Relaxed structures from a DFT study of these cases:
- a 2-atom Mn cluster on monolayer MoTe2
- a single Mn adatom on monolayer MoTe2
- a 3-atom Mn cluster on monolayer MoTe2
- a 4-atom Mn cluster on monolayer MoTe2
- a 5-atom Mn cluster on monolayer MoTe2
- a 6-atom Mn cluster on monolayer MoTe2

They can include metastable forms and reference structures, such as a clean host or a free molecule. Learned potentials proposed many of the starting structures, and made any amorphous part.

A slab (Mn5Mo16Te32, net moment 5 μB), relaxed in r2SCAN+rVV10:
53
Lattice="14.1584 0 0 7.0792 12.2615 0 0 0 22.1" pbc="T T F"
Te 7.164 10.266 1.881
Te 1.77 1.021 2.008
Te 5.33 1.02 2.033
Te 8.848 1.028 2.006
Te 12.398 1.012 2.007
Te 3.543 4.066 2.009
Te 7.078 4.085 1.975
Te 10.604 4.088 2.014
Te 14.142 4.083 2.001
Te 15.897 7.125 1.953
Te 5.283 7.154 2.028
Te 8.848 7.175 2.003
Te 12.386 7.159 2.006
Te 10.638 10.215 2.014
Te 14.134 10.225 1.963
Te 17.702 10.197 2.058
Mo 5.542 9.285 3.727
Mo 10.611 0.068 3.803
Mo 5.343 3.076 3.812
Mo 8.829 3.077 3.802
Mo 12.379 3.068 3.799
Mo 15.903 3.055 3.795
Mo 7.098 6.09 3.775
Mo 10.618 6.144 3.796
Mo 14.153 6.124 3.795
Mo 17.591 6.107 3.793
Mo 15.792 9.123 3.767
Mo 8.825 9.247 3.794
Mo 12.413 9.201 3.808
Mo 7.09 12.2 3.793
Mo 14.184 12.217 3.813
Mo 10.618 12.259 3.803
Te 17.717 10.138 5.407
Te 5.302 7.178 5.525
Te 1.765 1.014 5.585
Te 5.315 1.014 5.585
Te 8.82 1.045 5.619
Te 12.434 1.032 5.61
Te 3.528 4.071 5.584
Te 7.054 4.129 5.645
Te 10.61 4.102 5.591
Te 14.14 4.088 5.595
Te 12.378 7.148 5.597
Te 15.902 7.143 5.641
Te 8.839 7.168 5.572
Te 10.625 10.213 5.59
Te 7.115 10.242 5.687
Te 14.167 10.206 5.653
Mn 17.719 12.156 7.367
Mn 5.051 5.324 7.761
Mn 17.729 7.572 7.943
Mn 16.296 9.918 7.894
Mn 19.108 9.868 7.88

A slab (Mn5Mo16Te32, net moment 23 μB), relaxed in r2SCAN+rVV10:
53
Lattice="14.1584 0 0 7.0792 12.2615 0 0 0 22.1" pbc="T T F"
Te 1.788 1.028 1.989
Te 5.313 1.021 1.989
Te 8.832 1.023 1.985
Te 12.392 1.01 2.02
Te 3.533 4.095 2.009
Te 7.073 4.1 2.009
Te 10.621 4.095 2.002
Te 14.145 4.089 1.99
Te 8.858 7.136 1.983
Te 12.394 7.149 1.994
Te 5.303 7.165 2.011
Te 15.923 7.15 2.006
Te 7.079 10.197 2.002
Te 10.631 10.217 1.976
Te 14.163 10.216 1.985
Te 17.701 10.219 1.999
Mo 5.303 3.056 3.795
Mo 8.844 3.062 3.789
Mo 12.392 3.081 3.785
Mo 15.909 3.067 3.793
Mo 14.147 6.13 3.794
Mo 17.693 6.139 3.807
Mo 7.082 6.152 3.8
Mo 10.623 6.15 3.796
Mo 8.885 9.168 3.766
Mo 12.392 9.201 3.783
Mo 15.917 9.2 3.788
Mo 19.458 9.203 3.816
Mo 7.128 12.245 3.785
Mo 10.634 12.248 3.783
Mo 14.149 12.25 3.788
Mo 17.657 12.255 3.781
Te 1.795 1.024 5.581
Te 5.307 1.014 5.587
Te 8.806 1.04 5.591
Te 12.45 0.995 5.604
Te 3.532 4.086 5.587
Te 7.071 4.098 5.58
Te 10.595 4.106 5.604
Te 14.147 4.086 5.625
Te 5.307 7.153 5.606
Te 8.856 7.159 5.597
Te 12.39 7.17 5.591
Te 15.917 7.16 5.59
Te 7.107 10.197 5.583
Te 10.627 10.204 5.585
Te 14.151 10.211 5.588
Te 17.689 10.233 5.617
Mn 10.674 0.323 7.549
Mn 12.234 2.874 7.57
Mn 14.444 1.375 8.029
Mn 20.069 11.264 7.989
Mn 12.338 1.024 9.463

A slab (Mn5Mo16Te32, net moment 5 μB), relaxed in r2SCAN+rVV10:
53
Lattice="14.1584 0 0 7.0792 12.2615 0 0 0 22.1" pbc="T T F"
Te 5.303 0.938 1.905
Te 15.864 7.189 1.916
Te 1.788 1.019 2.039
Te 8.846 1.015 1.982
Te 12.401 1.021 2.028
Te 3.544 4.086 1.992
Te 10.63 4.092 1.993
Te 14.168 4.072 1.998
Te 12.368 7.136 2.025
Te 5.334 7.189 1.986
Te 8.867 7.171 2.003
Te 7.107 10.237 2.018
Te 10.603 10.208 2.034
Te 14.148 10.215 2.017
Te 17.697 10.232 1.972
Te 7.051 4.107 2.057
Mo 5.277 2.862 3.744
Mo 17.618 6.226 3.692
Mo 0.007 -0.001 3.829
Mo 3.602 0.003 3.815
Mo 7.051 0.028 3.788
Mo 8.905 3.037 3.778
Mo 12.388 3.078 3.806
Mo 15.917 3.073 3.808
Mo 10.59 6.107 3.823
Mo 14.181 6.119 3.78
Mo 7.134 6.228 3.816
Mo 8.843 9.183 3.842
Mo 12.378 9.185 3.81
Mo 15.95 9.19 3.778
Mo 19.463 9.258 3.782
Mo 17.68 12.249 3.792
Te 7.057 4.029 5.484
Te 3.621 4.167 5.465
Te 5.231 7.2 5.548
Te 1.8 1.015 5.618
Te 8.846 1.012 5.587
Te 12.371 1.021 5.594
Te 10.614 4.065 5.616
Te 14.154 4.102 5.628
Te 12.399 7.133 5.583
Te 15.92 7.15 5.582
Te 7.061 10.221 5.625
Te 10.632 10.217 5.615
Te 14.171 10.224 5.567
Te 17.692 10.229 5.602
Te 5.323 0.983 5.669
Te 8.869 7.151 5.686
Mn 2.01 3.22 7.524
Mn 6.856 5.862 7.52
Mn 16.595 5.876 8.028
Mn 4.528 4.38 8.125
Mn 4.757 7.197 8.316

A slab (Mn5Mo16Te32, net moment 9 μB), relaxed in r2SCAN+rVV10:
53
Lattice="14.1584 0 0 7.0792 12.2615 0 0 0 22.1" pbc="T T F"
Te 14.162 10.257 1.943
Te 1.763 1.018 2.029
Te 5.311 1.034 1.979
Te 8.85 1.031 1.984
Te 12.386 0.994 1.952
Te 14.168 4.034 1.988
Te 3.535 4.09 2.013
Te 7.077 4.097 1.991
Te 10.636 4.089 2.012
Te 5.304 7.151 1.983
Te 8.852 7.161 1.989
Te 7.076 10.21 2.005
Te 10.612 10.226 1.975
Te 17.704 10.229 1.974
Te 12.427 7.155 2.066
Te 15.887 7.164 2.074
Mo 7.076 0.006 3.779
Mo 10.634 0.008 3.777
Mo 12.406 2.978 3.783
Mo 1.779 3.071 3.809
Mo 5.322 3.055 3.794
Mo 8.832 3.062 3.782
Mo 14.162 5.984 3.83
Mo 3.573 6.137 3.796
Mo 7.077 6.142 3.791
Mo 10.577 6.138 3.797
Mo 8.858 9.198 3.799
Mo 19.453 9.185 3.788
Mo 12.421 9.315 3.772
Mo 15.908 9.316 3.782
Mo 10.654 12.251 3.786
Mo 21.177 12.253 3.796
Te 10.623 4.068 5.541
Te 1.778 0.957 5.555
Te 5.326 1.019 5.592
Te 8.846 1.019 5.569
Te 12.359 0.982 5.62
Te 3.589 4.109 5.599
Te 7.09 4.092 5.584
Te 5.322 7.163 5.597
Te 8.838 7.158 5.604
Te 12.372 7.224 5.605
Te 15.936 7.215 5.555
Te 7.065 10.201 5.581
Te 10.629 10.226 5.593
Te 17.703 10.245 5.586
Te 14.158 10.268 5.614
Te 14.091 3.943 5.709
Mn 14.143 6.172 7.208
Mn 1.864 2.98 7.359
Mn 11.822 5.227 7.863
Mn 16.49 5.477 8.021
Mn 14.042 3.988 8.691

A slab (Mn5Mo16Te32, net moment 3 μB), relaxed in r2SCAN+rVV10:
53
Lattice="14.1584 0 0 7.0792 12.2615 0 0 0 22.1" pbc="T T F"
Te 1.784 1.031 1.965
Te 5.318 1.025 2.011
Te 8.856 1.02 2.015
Te 12.369 1.035 1.977
Te 3.545 4.086 1.991
Te 7.082 4.088 2.007
Te 10.618 4.084 2.007
Te 14.147 4.083 1.998
Te 8.853 7.13 1.979
Te 12.38 7.145 1.997
Te 15.918 7.146 1.973
Te 5.308 7.162 2.033
Te 7.065 10.223 2.021
Te 10.634 10.228 1.967
Te 14.161 10.217 1.998
Te 17.704 10.215 2.028
Mo 8.892 9.166 3.749
Mo 3.531 -0.001 3.788
Mo 10.642 0.012 3.81
Mo 14.152 0.075 3.761
Mo 1.772 3.061 3.776
Mo 5.309 3.075 3.801
Mo 8.851 3.069 3.806
Mo 12.383 3.054 3.798
Mo 7.103 6.13 3.802
Mo 10.614 6.124 3.799
Mo 14.163 6.135 3.787
Mo 17.651 6.127 3.784
Mo 12.382 9.194 3.782
Mo 15.915 9.158 3.787
Mo 19.452 9.196 3.829
Mo 14.165 12.254 3.803
Te 7.168 10.283 5.536
Te 1.774 1.038 5.585
Te 5.305 1.019 5.585
Te 8.849 1.026 5.598
Te 12.405 1.009 5.622
Te 3.519 4.079 5.584
Te 7.083 4.084 5.604
Te 10.625 4.086 5.599
Te 14.164 4.089 5.578
Te 5.284 7.097 5.614
Te 15.912 7.142 5.607
Te 8.852 7.174 5.599
Te 12.395 7.152 5.582
Te 10.62 10.216 5.581
Te 14.147 10.201 5.584
Te 17.646 10.225 5.63
Mn 5.397 9.21 7.173
Mn 7.174 7.365 8.037
Mn 7.796 10.072 8.157
Mn 19.713 11.49 8.214
Mn 5.854 9.143 9.599

A slab (Mn5Mo16Te32, net moment 7 μB), relaxed in r2SCAN+rVV10:
53
Lattice="14.1584 0 0 7.0792 12.2615 0 0 0 22.1" pbc="T T F"
Te 10.145 9.992 0.094
Te 1.683 1.254 1.82
Te 12.526 7.015 1.824
Te 12.454 1.166 1.908
Te 10.714 4.104 1.918
Te 8.725 6.887 1.874
Te 6.748 10.306 1.877
Te 5.241 1.153 1.952
Te 3.464 4.184 2.036
Te 15.96 7.061 1.984
Te 14.216 10.15 1.962
Mn 11.644 10.861 1.997
Te 8.982 1.145 2.091
Te 14.173 4.133 2.086
Te 5.27 7.152 2.115
Te 7.012 4.018 2.196
Te 17.567 10.273 2.2
Mn 10.508 8.653 2.377
Mn 9.179 10.947 2.398
Mo 14.17 0.189 3.746
Mo 10.772 6.083 3.744
Mo 8.353 8.954 3.672
Mo 3.278 0.442 3.799
Mo 12.387 3.105 3.844
Mo 12.619 8.815 3.792
Mo 10.933 0.249 3.868
Mo 15.91 3.115 3.889
Mo 5.022 3.181 3.928
Mo 9.112 3.27 3.871
Mo 7.031 6.098 3.898
Mo 14.181 6.158 3.884
Mo 17.643 6.155 3.92
Mo 15.823 8.843 3.909
Mo 19.398 9.206 3.888
Mo 15.626 11.435 3.918
Mn 7.084 1.631 3.954
Mn 12.851 11.556 4.019
Te 10.478 10.174 4.918
Te 7.054 4.044 5.633
Te 8.895 7.114 5.593
Te 7.03 10.314 5.606
Te 17.608 10.291 5.61
Te 12.55 1.133 5.739
Te 9.062 1.176 5.712
Te 14.142 4.122 5.666
Te 10.735 4.206 5.728
Te 12.389 7.074 5.747
Te 5.306 7.181 5.697
Te 1.668 1.111 5.763
Te 5.121 1.123 5.802
Te 3.424 4.163 5.787
Te 15.905 7.05 5.822
Te 14.122 10.101 5.788

A slab (Mn5Mo16Te32, net moment 1 μB), relaxed in PBEsol:
53
Lattice="13.9651 0 0 6.9826 12.0942 0 0 0 21.7983" pbc="T T F"
Te 1.746 0.99 1.905
Te 5.235 1.02 1.942
Te 8.726 1.02 1.936
Te 12.219 0.991 1.897
Te 3.511 4.036 1.913
Te 6.983 4.032 1.94
Te 10.454 4.045 1.915
Te 5.237 7.053 1.937
Te 8.736 7.051 1.948
Te 10.479 10.075 1.938
Te 13.963 10.088 1.91
Te 17.458 10.078 1.925
Te 13.96 4.038 1.98
Te 12.226 7.051 1.978
Te 15.699 7.054 1.964
Te 6.985 10.073 1.957
Mo 3.48 0.002 3.732
Mo 10.485 0.002 3.723
Mo 13.962 0.022 3.736
Mo 1.805 2.99 3.711
Mo 5.236 3.039 3.747
Mo 8.733 3.038 3.741
Mo 12.15 2.982 3.713
Mo 3.502 6.024 3.738
Mo 6.982 6.046 3.745
Mo 12.25 9.107 3.743
Mo 15.69 9.114 3.732
Mo 19.184 9.064 3.745
Mo 13.964 12.085 3.734
Mo 10.466 6.018 3.763
Mo 13.968 6.065 3.773
Mo 8.745 9.064 3.752
Te 1.748 1.002 5.55
Te 5.24 1.005 5.532
Te 8.729 1.005 5.528
Te 12.207 0.997 5.55
Te 13.955 3.891 5.51
Te 5.24 7.049 5.55
Te 6.979 10.085 5.532
Te 10.481 10.097 5.546
Te 17.454 10.104 5.54
Te 3.473 4.026 5.564
Te 6.988 4.031 5.552
Te 10.498 4.023 5.587
Te 8.716 7.051 5.555
Te 12.182 7.099 5.588
Te 15.756 7.117 5.564
Te 13.97 10.101 5.569
Mn 13.979 5.965 6.89
Mn 16.145 5.348 7.715
Mn 12.153 4.866 7.779
Mn 14.223 3.711 8.118
Mn 14.117 5.844 9.061

A slab (Mn5Mo16Te32, net moment 1 μB), relaxed in rev-vdW-DF2:
53
Lattice="14.1524 0 0 7.0762 12.2564 0 0 0 22.0907" pbc="T T F"
Te 12.384 1.008 1.948
Te 1.768 1.007 1.953
Te 5.305 1.032 1.984
Te 8.843 1.032 1.978
Te 3.553 4.089 1.964
Te 7.076 4.088 1.981
Te 10.596 4.096 1.963
Te 14.146 4.092 2.023
Te 5.307 7.147 1.981
Te 8.854 7.145 1.992
Te 12.392 7.144 2.024
Te 15.91 7.149 2.004
Te 7.079 10.207 1.997
Te 10.618 10.211 1.979
Te 14.15 10.226 1.951
Te 17.691 10.213 1.968
Mo 3.528 0.002 3.782
Mo 10.622 0.001 3.773
Mo 14.15 0.015 3.787
Mo 1.82 3.033 3.768
Mo 12.318 3.029 3.769
Mo 5.31 3.078 3.796
Mo 8.846 3.075 3.789
Mo 3.547 6.109 3.788
Mo 7.076 6.125 3.794
Mo 10.606 6.098 3.813
Mo 14.162 6.144 3.824
Mo 8.86 9.187 3.801
Mo 12.414 9.233 3.789
Mo 15.899 9.235 3.778
Mo 19.445 9.187 3.793
Mo 14.152 12.249 3.784
Te 1.772 1.011 5.605
Te 5.31 1.019 5.589
Te 8.846 1.019 5.587
Te 12.37 1.006 5.602
Te 14.143 3.952 5.59
Te 3.524 4.081 5.615
Te 7.081 4.085 5.609
Te 10.631 4.076 5.641
Te 5.311 7.146 5.604
Te 8.834 7.146 5.611
Te 12.354 7.194 5.637
Te 15.964 7.212 5.621
Te 7.074 10.217 5.592
Te 10.621 10.232 5.602
Te 14.157 10.237 5.623
Te 17.687 10.236 5.595
Mn 14.166 6.056 6.978
Mn 16.353 5.428 7.828
Mn 12.28 5 7.899
Mn 14.398 3.798 8.257
Mn 14.267 6.019 9.191

A slab (Mn5Mo16Te32, net moment 1 μB), relaxed in PBEsol:
53
Lattice="13.9651 0 0 6.9826 12.0942 0 0 0 21.7983" pbc="T T F"
Te 1.76 1.016 1.898
Te 8.736 1.004 1.947
Te 12.2 1.019 1.916
Te 3.492 4.03 1.925
Te 6.985 4.032 1.938
Te 10.473 4.031 1.942
Te 13.953 4.027 1.936
Te 8.733 7.036 1.915
Te 12.207 7.051 1.942
Te 15.699 7.051 1.91
Te 10.489 10.087 1.907
Te 13.97 10.077 1.937
Te 5.245 1.009 1.956
Te 5.231 7.066 1.961
Te 6.974 10.08 1.977
Te 17.463 10.074 1.976
Mo 13.967 0.077 3.713
Mo 1.748 3.013 3.722
Mo 5.234 3.042 3.745
Mo 8.73 3.024 3.746
Mo 12.211 3.013 3.741
Mo 10.46 6.041 3.749
Mo 17.409 6.043 3.73
Mo 7.006 6.05 3.739
Mo 13.971 6.051 3.734
Mo 8.783 9.037 3.712
Mo 15.693 9.026 3.742
Mo 12.213 9.079 3.734
Mo 10.456 12.089 3.736
Mo 10.495 0.021 3.762
Mo 19.189 9.058 3.769
Mo 13.98 12.084 3.752
Te 1.75 1.024 5.548
Te 5.231 1.008 5.534
Te 3.468 4.022 5.539
Te 6.989 4.033 5.549
Te 13.969 4.032 5.53
Te 12.224 7.054 5.534
Te 10.479 10.079 5.549
Te 13.953 10.063 5.547
Te 7.095 10.156 5.515
Te 8.727 1.02 5.556
Te 12.239 0.991 5.585
Te 10.477 4.027 5.553
Te 5.204 6.987 5.565
Te 15.694 7.04 5.567
Te 8.723 7.074 5.564
Te 17.401 10.087 5.584
Mn 5.312 9.1 6.89
Mn 6.935 7.545 7.711
Mn 19.299 11.238 7.784
Mn 7.378 10.025 8.129
Mn 5.471 9.044 9.061

A slab (Mn5Mo16Te32, net moment 1 μB), relaxed in rev-vdW-DF2:
53
Lattice="14.1524 0 0 7.0762 12.2564 0 0 0 22.0907" pbc="T T F"
Te 1.782 1.028 1.946
Te 5.316 1.023 1.997
Te 8.854 1.016 1.991
Te 12.365 1.032 1.964
Te 3.539 4.084 1.967
Te 7.079 4.087 1.981
Te 10.613 4.085 1.984
Te 14.141 4.081 1.979
Te 8.849 7.135 1.963
Te 12.371 7.145 1.984
Te 15.908 7.145 1.953
Te 5.302 7.161 2.006
Te 7.07 10.214 2.022
Te 10.626 10.221 1.954
Te 14.157 10.213 1.979
Te 17.698 10.209 2.021
Mo 10.635 0.02 3.812
Mo 14.153 0.072 3.768
Mo 1.772 3.056 3.773
Mo 5.304 3.08 3.793
Mo 8.847 3.064 3.795
Mo 12.374 3.058 3.791
Mo 7.099 6.13 3.789
Mo 10.602 6.121 3.797
Mo 14.156 6.132 3.784
Mo 17.642 6.124 3.778
Mo 15.902 9.147 3.789
Mo 8.896 9.161 3.769
Mo 12.378 9.199 3.782
Mo 19.45 9.182 3.822
Mo 14.166 12.247 3.801
Mo 10.601 12.252 3.786
Te 1.777 1.039 5.603
Te 5.303 1.022 5.592
Te 8.843 1.032 5.612
Te 12.401 1.01 5.638
Te 3.518 4.077 5.595
Te 7.081 4.084 5.605
Te 10.616 4.082 5.61
Te 14.156 4.086 5.587
Te 5.276 7.085 5.616
Te 12.385 7.149 5.591
Te 15.904 7.134 5.621
Te 8.839 7.164 5.619
Te 10.626 10.216 5.603
Te 14.14 10.199 5.602
Te 17.635 10.218 5.639
Te 7.187 10.29 5.59
Mn 5.378 9.217 6.975
Mn 7.004 7.649 7.848
Mn 19.488 11.379 7.904
Mn 7.43 10.166 8.258
Mn 5.442 9.152 9.192

A slab (Mn6Mo16Te32), relaxed in r2SCAN+rVV10:
54
Lattice="14.1584 0 0 7.0792 12.2615 0 0 0 22.1" pbc="T T F"
Te 6.98 10.266 1.829
Te 1.743 1.009 1.991
Te 5.321 1.028 1.979
Te 10.623 4.036 1.953
Te 3.547 4.072 2.039
Te 7.079 4.084 2.003
Te 14.164 4.077 2.018
Te 12.415 7.14 1.967
Te 5.299 7.171 1.997
Te 8.858 7.153 2.045
Te 15.93 7.16 1.994
Te 10.612 10.18 2.034
Te 17.7 10.226 2.022
Te 14.217 10.257 1.951
Te 8.844 1.048 2.055
Te 12.412 1.033 2.05
Mo 8.57 9.332 3.722
Mo 10.627 0.004 3.815
Mo 3.547 0.062 3.762
Mo 1.755 3.037 3.815
Mo 5.335 3.043 3.816
Mo 8.861 3.132 3.827
Mo 12.371 3.096 3.82
Mo 10.712 6.001 3.76
Mo 7.021 6.092 3.799
Mo 14.179 6.128 3.79
Mo 17.678 6.146 3.797
Mo 5.376 9.245 3.782
Mo 12.554 9.183 3.754
Mo 15.924 9.197 3.802
Mo 7.094 12.16 3.801
Mo 14.127 12.253 3.81
Te 8.893 7.203 5.404
Te 10.593 10.152 5.389
Te 1.771 0.968 5.617
Te 5.283 0.992 5.63
Te 8.846 1.035 5.582
Te 12.42 1.02 5.582
Te 3.535 4.088 5.587
Te 14.17 4.093 5.607
Te 15.925 7.149 5.605
Te 5.276 7.19 5.592
Te 12.4 7.158 5.58
Te 14.182 10.228 5.647
Te 17.716 10.215 5.579
Te 7.078 4.084 5.653
Te 10.614 4.104 5.689
Te 7.053 10.202 5.774
Mn 7.169 6.3 7.435
Mn 12.273 11.063 7.654
Mn 9.582 11.157 7.841
Mn 9.84 6.216 7.897
Mn 8.381 8.675 7.893
Mn 11.054 8.693 8.037

A slab (Mn6Mo16Te32), relaxed in r2SCAN+rVV10:
54
Lattice="14.1584 0 0 7.0792 12.2615 0 0 0 22.1" pbc="T T F"
Te 7.179 4.138 1.827
Te 14.101 4.108 1.926
Te 10.617 10.156 1.941
Te 1.759 1.019 2.006
Te 5.285 1.043 2.035
Te 12.384 1.029 2.018
Te 8.862 1.054 1.986
Te 10.625 4.074 2.037
Te 5.322 7.144 2.018
Te 12.409 7.144 2.037
Te 15.927 7.148 2.018
Te 8.84 7.152 2.025
Te 7.076 10.218 2.011
Te 14.164 10.197 1.969
Te 17.692 10.223 2.03
Te 3.53 4.064 2.059
Mo 5.577 3.233 3.725
Mo 14.219 12.218 3.745
Mo 10.607 0.021 3.811
Mo 8.771 3.105 3.797
Mo 12.427 3.071 3.82
Mo 15.733 3.1 3.776
Mo 7.083 6.023 3.782
Mo 10.617 6.127 3.806
Mo 14.181 6.059 3.813
Mo 17.694 6.186 3.811
Mo 8.86 9.209 3.804
Mo 12.389 9.224 3.797
Mo 15.911 9.207 3.809
Mo 19.467 9.208 3.811
Mo 10.554 12.105 3.765
Mo 21.214 12.254 3.806
Te 5.303 1.064 5.406
Te 3.564 3.996 5.405
Te 1.782 1.017 5.569
Te 8.805 1.041 5.6
Te 12.379 1.019 5.611
Te 10.604 4.074 5.581
Te 8.832 7.137 5.571
Te 5.358 7.168 5.617
Te 12.398 7.152 5.572
Te 15.901 7.171 5.628
Te 7.076 10.223 5.604
Te 17.693 10.227 5.604
Te 14.141 10.261 5.611
Te 14.14 4.098 5.709
Te 10.623 10.176 5.651
Te 7.106 4.106 5.756
Mn 3.559 6.017 7.341
Mn 12.155 11.518 7.717
Mn 6.421 1.522 7.945
Mn 16.239 3.817 7.875
Mn 3.538 1.475 8.001
Mn 4.898 3.778 7.997

A slab (Mn6Mo16Te32, net moment 28 μB), relaxed in r2SCAN+rVV10:
54
Lattice="14.1584 0 0 7.0792 12.2615 0 0 0 22.1" pbc="T T F"
Te 1.76 1.019 2.035
Te 5.307 1.022 1.991
Te 8.85 1.022 1.988
Te 12.399 1.02 2.034
Te 3.542 4.089 1.99
Te 7.079 4.079 1.99
Te 10.619 4.089 1.985
Te 14.162 4.088 1.993
Te 8.85 7.15 2
Te 15.924 7.15 1.984
Te 5.308 7.151 1.998
Te 12.395 7.151 1.984
Te 7.079 10.236 2.019
Te 10.625 10.22 1.991
Te 14.16 10.214 1.995
Te 17.692 10.221 1.989
Mo 7.081 -0.001 3.788
Mo 5.306 3.07 3.793
Mo 8.854 3.068 3.792
Mo 12.38 3.105 3.793
Mo 15.935 3.1 3.796
Mo 7.075 6.106 3.782
Mo 10.642 6.12 3.784
Mo 14.159 6.132 3.788
Mo 17.677 6.128 3.788
Mo 8.85 9.201 3.786
Mo 12.396 9.18 3.787
Mo 15.922 9.178 3.788
Mo 19.465 9.204 3.788
Mo 7.077 12.247 3.837
Mo 10.643 12.255 3.79
Mo 17.671 12.257 3.788
Te 8.864 7.145 5.548
Te 5.319 1.02 5.591
Te 8.838 1.021 5.59
Te 1.808 1.059 5.606
Te 12.347 1.063 5.6
Te 3.551 4.099 5.597
Te 7.079 4.076 5.589
Te 10.608 4.095 5.597
Te 14.157 4.099 5.593
Te 5.299 7.149 5.552
Te 12.395 7.146 5.591
Te 15.92 7.147 5.593
Te 10.629 10.207 5.573
Te 14.159 10.215 5.581
Te 17.688 10.213 5.569
Te 7.077 10.165 5.714
Mn 14.146 0.32 7.592
Mn 18.857 10.945 8.072
Mn 9.464 10.992 8.068
Mn 5.621 8.164 8.226
Mn 8.567 8.193 8.2
Mn 7.081 10.188 8.349

A slab (Mn6Mo16Te32, net moment 2 μB), relaxed in r2SCAN+rVV10:
54
Lattice="14.1584 0 0 7.0792 12.2615 0 0 0 22.1" pbc="T T F"
Te 1.759 1.03 2
Te 5.302 1.034 1.977
Te 8.871 1.042 1.974
Te 12.384 1.026 2.016
Te 3.537 4.092 1.986
Te 7.09 4.085 2.004
Te 10.611 4.092 2.026
Te 14.156 4.102 2.027
Te 5.32 7.148 1.977
Te 8.855 7.145 2.005
Te 12.376 7.118 1.954
Te 15.928 7.133 2.015
Te 7.076 10.218 1.988
Te 10.602 10.226 1.98
Te 14.183 10.206 2.009
Te 17.701 10.222 2.022
Mo 12.363 9.134 3.739
Mo 3.529 0.016 3.78
Mo 7.105 0.049 3.757
Mo 10.591 0.032 3.807
Mo 1.787 3.074 3.802
Mo 5.296 3.089 3.776
Mo 8.842 3.05 3.814
Mo 12.382 3.068 3.81
Mo 3.579 6.121 3.791
Mo 7.072 6.133 3.794
Mo 10.634 6.148 3.813
Mo 14.109 6.165 3.808
Mo 5.334 9.162 3.789
Mo 8.827 9.193 3.783
Mo 15.962 9.153 3.799
Mo 7.078 12.247 3.801
Te 14.1 10.241 5.506
Te 1.772 1.019 5.596
Te 5.32 1.033 5.578
Te 8.83 1.007 5.634
Te 12.392 1.026 5.597
Te 3.552 4.088 5.598
Te 7.068 4.094 5.588
Te 10.613 4.093 5.603
Te 14.158 4.093 5.589
Te 5.319 7.147 5.609
Te 15.955 7.09 5.619
Te 8.837 7.153 5.589
Te 12.384 7.192 5.644
Te 7.082 10.207 5.594
Te 10.624 10.208 5.56
Te 17.745 10.224 5.591
Mn 15.945 9.198 7.348
Mn 11.772 11.528 7.814
Mn 14.527 11.502 7.93
Mn 13.295 9.159 8.034
Mn 15.361 9.925 9.791
Mn 12.753 10.683 10.085

A slab (Mn6Mo16Te32, net moment 2 μB), relaxed in r2SCAN+rVV10:
54
Lattice="14.1584 0 0 7.0792 12.2615 0 0 0 22.1" pbc="T T F"
Te 17.704 10.169 1.931
Te 1.771 1.024 1.984
Te 5.337 1.024 2.042
Te 12.377 1.026 2.02
Te 3.544 4.085 1.997
Te 7.045 4.114 1.952
Te 10.611 4.091 2.004
Te 14.178 4.09 1.985
Te 5.308 7.148 1.995
Te 12.394 7.146 2
Te 15.937 7.143 1.981
Te 8.831 7.151 1.984
Te 7.06 10.212 1.987
Te 10.601 10.224 1.98
Te 14.174 10.239 2.038
Te 8.88 1.04 2.091
Mo 3.52 0 3.785
Mo 1.776 3.062 3.793
Mo 5.324 3.115 3.803
Mo 12.421 3.108 3.795
Mo 8.756 3.197 3.804
Mo 7.066 6.118 3.793
Mo 10.588 6.143 3.785
Mo 14.199 6.119 3.788
Mo 17.693 6.128 3.789
Mo 8.822 9.185 3.775
Mo 12.353 9.205 3.773
Mo 15.992 9.165 3.786
Mo 19.439 9.189 3.787
Mo 17.751 12.094 3.8
Mo 7.095 12.251 3.783
Mo 7.078 0.002 3.857
Te 8.96 1.085 5.536
Te 1.754 1.022 5.59
Te 12.402 1.02 5.562
Te 5.255 1.071 5.604
Te 3.529 4.104 5.591
Te 10.621 4.111 5.582
Te 14.18 4.088 5.602
Te 12.377 7.136 5.552
Te 15.947 7.133 5.597
Te 5.307 7.152 5.581
Te 8.836 7.161 5.591
Te 14.19 10.13 5.598
Te 7.061 10.21 5.576
Te 10.589 10.211 5.577
Te 7.043 4.133 5.654
Te 17.71 10.153 5.658
Mn 7.178 0.111 7.316
Mn 11.502 8.704 7.817
Mn 11.798 11.557 7.995
Mn 13.892 9.85 8.27
Mn 13.789 11.881 9.894
Mn 11.774 10.053 10.079

A slab (Mn6Mo16Te32, net moment 2 μB), relaxed in r2SCAN+rVV10:
54
Lattice="14.1584 0 0 7.0792 12.2615 0 0 0 22.1" pbc="T T F"
Te 7.181 4.146 1.83
Te 14.089 4.12 1.926
Te 10.616 10.141 1.927
Te 1.784 1.024 2.043
Te 5.28 1.026 2.027
Te 8.864 1.045 1.986
Te 12.393 1.032 2.022
Te 10.626 4.083 2.018
Te 5.317 7.152 2.013
Te 8.839 7.161 2.03
Te 12.403 7.15 2.033
Te 15.922 7.151 2.014
Te 7.076 10.219 2.006
Te 14.161 10.195 1.982
Te 17.691 10.223 2.035
Te 3.528 4.064 2.067
Mo 5.591 3.2 3.716
Mo 10.612 0.025 3.811
Mo 8.792 3.113 3.784
Mo 12.412 3.091 3.815
Mo 15.706 3.122 3.789
Mo 7.078 6.042 3.785
Mo 10.618 6.127 3.804
Mo 14.173 6.078 3.817
Mo 17.693 6.197 3.808
Mo 5.317 9.204 3.815
Mo 8.858 9.221 3.807
Mo 12.374 9.217 3.801
Mo 15.913 9.195 3.816
Mo 10.587 12.059 3.776
Mo 7.064 12.236 3.809
Mo 14.206 12.225 3.752
Te 5.302 1.057 5.419
Te 3.575 3.988 5.367
Te 1.793 1.015 5.553
Te 8.814 1.043 5.591
Te 12.385 1.024 5.603
Te 10.598 4.079 5.584
Te 8.834 7.144 5.567
Te 5.358 7.162 5.61
Te 12.388 7.156 5.578
Te 15.892 7.16 5.633
Te 7.074 10.223 5.619
Te 17.697 10.233 5.6
Te 14.141 10.255 5.611
Te 7.129 4.098 5.722
Te 14.099 4.112 5.717
Te 10.622 10.161 5.68
Mn 3.557 5.989 7.338
Mn 12.195 11.476 7.692
Mn 16.217 3.784 7.769
Mn 3.513 1.406 7.967
Mn 6.414 1.498 7.999
Mn 4.841 3.728 8.004
